Calculated properties

compound	case	theory	remark	energy of the transition state relative to the neutral passivated site alone and HF in the gas [eV]
trivalent Ge center back-bonded to two Ge atoms and one O atom near the Ge(001)/HfO<sub>2</sub> interface	0.4 Å into the Ge from interface 2, the lower (001) face of Ge against HfO2, total charge 0, reaction: among the atoms of Ge-H + HF, a step that breaks Ge-H, O-Hf, Hf-O, O-H and Hf-F and forms Ge-F, Hf-O and H-H	RPBE	one path at one site in one model; a more direct path may be much lower; an end point may not be fully relaxed; may include a change elsewhere in the stack; more than one step, with one saddle converged; not checked against measurements	0.78